Calculated properties

| Compound | Space group | Method | Enthalpy of formation [eV per atom] |
|---|---|---|---|
| actinium oxybromide | P4/nmm, tetragonal | r²SCAN+D3(BJ)-ATM | -3.4 |